Simulation summary

Within r²SCAN+rVV10, SrNb₄Se₈ (C2/m) is found to have an average Sr Bader charge of 1.54 e, an average Nb Bader charge of 1.49 e and an average Se Bader charge of -0.94 e.

Within r2SCAN, NaTlCeF₆ (P3̄1c) is found to have an average Na Bader charge of 0.91 e, an average Tl Bader charge of 0.92 e, an average Ce Bader charge of 2.62 e and an average F Bader charge of -0.74 e.

Within r²SCAN+rVV10, struvite-type TlMgAsO₄·6H₂O is found to have an average Tl Bader charge of 0.83 e, an average Mg Bader charge of 1.78 e, an average H Bader charge of 0.64 e, an average As Bader charge of 2.80 e and an average O Bader charge of -1.31 e.

Within r2SCAN, Nb₂PdPt₃ (Pmm2) is found to have an average Nb Bader charge of 1.40 e, an average Pd Bader charge of -0.46 e and an average Pt Bader charge of -0.78 e.

rock-salt NpBi was studied in r²SCAN+rVV10, where its average Np Bader charge equals 1.45 e and its average Bi Bader charge equals -1.45 e.

Within r2SCAN, Ni₄AlAs₃ (P6̄m2) is found to have an average Ni Bader charge of -0.34 e, an average Al Bader charge of 1.89 e and an average As Bader charge of -0.18 e.

Within r²SCAN+rVV10, LiAg₂PdBr₆ (P1) is found to have an average Li Bader charge of 0.90 e, an average Ag Bader charge of 0.52 e, an average Pd Bader charge of 0.68 e and an average Br Bader charge of -0.44 e.

Y₂Al₃Sn (Pmm2) was studied in r2SCAN, where its average Y Bader charge equals 1.54 e, its average Al Bader charge equals -0.28 e and its average Sn Bader charge equals -2.25 e.

CaPt₄Tl (F4̄3m) was studied in r2SCAN, where its average Ca Bader charge equals 1.45 e, its average Pt Bader charge equals -0.48 e and its average Tl Bader charge equals 0.46 e.

Zr3Cu2Al7 (R-3m) was studied in r2SCAN, where its average Zr Bader charge equals 1.13 e, its average Cu Bader charge equals -2.35 e and its average Al Bader charge equals 0.19 e.

Within r2SCAN, La6ZnAl5 (Cmmm) is found to have an average La Bader charge of 1.11 e, an average Zn Bader charge of -0.92 e and an average Al Bader charge of -1.15 e.

Within r2SCAN, TiRuTe (F4̄3m) is found to have an average Ti Bader charge of 1.39 e, an average Ru Bader charge of -1.02 e and an average Te Bader charge of -0.37 e.

Within r2SCAN, ordered Sr₀.₄Ca₀.₆GaSi (P6̄m2) is found to have an average Sr Bader charge of 1.34 e, an average Ca Bader charge of 1.37 e, an average Ga Bader charge of -0.46 e and an average Si Bader charge of -0.89 e.

Within r2SCAN, Hf₃Co₈In (P3m1) is found to have an average Hf Bader charge of 1.47 e, an average Co Bader charge of -0.56 e and an average In Bader charge of 0.09 e.

Within r2SCAN, NaLiSeO₄ (I4̄) is found to have an average Na Bader charge of 0.90 e, an average Li Bader charge of 0.91 e, an average Se Bader charge of 2.96 e and an average O Bader charge of -1.19 e.

Within r2SCAN, Ba8IrAg2Au (P2/m) is found to have an average Ba Bader charge of 0.89 e, an average Ir Bader charge of -2.23 e, an average Ag Bader charge of -1.59 e and an average Au Bader charge of -1.74 e.

Within r2SCAN, Sc₃AgGa₂ (P4/mmm) is found to have an average Sc Bader charge of 1.44 e, an average Ag Bader charge of -1.41 e and an average Ga Bader charge of -1.46 e.

Pb2MgBr6 (C2/m) was studied in r²SCAN+rVV10, where its average Pb Bader charge equals 1.18 e, its average Mg Bader charge equals 1.72 e and its average Br Bader charge equals -0.68 e.

Within r2SCAN, Sc₄Co (I4₁/amd) is found to have an average Sc Bader charge of 0.85 e and an average Co Bader charge of -3.10 e.

CaAu₂GeS₄ (I222) was studied in r²SCAN+rVV10, where its average Ca Bader charge equals 1.56 e, its average Au Bader charge equals 0.09 e, its average Ge Bader charge equals 1.36 e and its average S Bader charge equals -0.78 e.

TaV₂Fe₃ (P4/mmm) was studied in r2SCAN, where its average Ta Bader charge equals 0.70 e, its average V Bader charge equals 0.82 e and its average Fe Bader charge equals -0.78 e.

Within r²SCAN+rVV10, C₄H₄IN₃ (Cmce) is found to have an average C Bader charge of 0.65 e, an average H Bader charge of 0.29 e, an average N Bader charge of -1.30 e and an average I Bader charge of 0.13 e.

Within r2SCAN, Ca₃Ni₈Cu (R3m) is found to have an average Ca Bader charge of 1.26 e, an average Ni Bader charge of -0.46 e and an average Cu Bader charge of -0.08 e.

Within r2SCAN, YMgRh₄Sb₂ (R3̄m) is found to have an average Y Bader charge of 1.74 e, an average Mg Bader charge of 1.61 e, an average Rh Bader charge of -0.94 e and an average Sb Bader charge of 0.20 e.